Computed values

Crystal	Space group	Theory	Result
VOF3	Pna21, No. 33	r²SCAN+rVV10	electron band mass 25.00 m0
Cu2HfSe3	C2/m	r2SCAN	elastic stiffness constant C44 19.1 GPa; elastic stiffness constant C55 26.3 GPa; elastic stiffness constant C66 24.0 GPa; elastic stiffness constant C15 16.6 GPa; elastic stiffness constant C25 8.9 GPa; elastic stiffness constant C35 9.4 GPa
SrAu2Al5	Immm	r2SCAN	avg. Bader charge (Sr) 1.39 e; avg. Bader charge (Au) -3.48 e; avg. Bader charge (Al) 1.11 e
Al4Zn3AgY2	P-4m2, No. 115	r2SCAN	Zn–Al nearest-neighbor distance 2.42 Å; Ag–Al nearest-neighbor distance 2.55 Å; Y–Zn nearest-neighbor distance 3.16 Å
C14H18N4O12Zn	P-1, No. 2	r²SCAN+rVV10	G-modulus 8.5 GPa; elastic modulus 22.3 GPa; Poisson ratio 0.31; mass per unit volume 1.90 g/cm³; bulk modulus 17.4 GPa; universal elastic anisotropy index 7.1
C2H9NO6P2	P-1, No. 2	HSE06	computed bandgap 7.53 eV
In3Ni12W	P4/mmm, No. 123	r2SCAN	density of states at the Fermi level 0.41 per eV per atom
Ga6Rh7Zr4	Im-3m, No. 229	r2SCAN	atomic volume 16.0 A^3/atom
ordered Mg2Ge0.5Si0.5	P4/mmm, No. 123	r2SCAN	elastic stiffness constant C11 124 GPa; elastic stiffness constant C12 25.0 GPa; elastic stiffness constant C13 22.4 GPa; elastic stiffness constant C33 126 GPa; elastic stiffness constant C44 49.4 GPa; elastic stiffness constant C66 51.9 GPa
HgBa2O2Br2	C2/m, No. 12	HSE06	computed bandgap 4.97 eV
Co5Pt4	I4/mmm	r2SCAN	incompressibility 229 GPa
Mn3Cr3O8	C2/m	r²SCAN+U	electron occupation of the 3d subshell per manganese atom 5.1; VBM-referenced center of mass of the occupied Mn 3d partial DOS -3.00 eV; electron occupation of the 3d subshell per chromium atom 4.1; VBM-referenced center of mass of the occupied Cr 3d partial DOS -2.54 eV; electron occupation of the 2p subshell per oxygen atom 5.1; VBM-referenced center of mass of the occupied O 2p partial DOS -4.09 eV